the reaction Mo(acac)3(g) + 9/2 CH3CH2OH(g) → Mo(s) + 21/2 CH3CHO(g) + 3/2 C2H4(g), acac: acetylacetonate by ωB97M(2) with measured sublimation enthalpies (remark: the same calculation in ωB97M-V missed its lab check) → ΔH_298K for the reaction 6.17 eV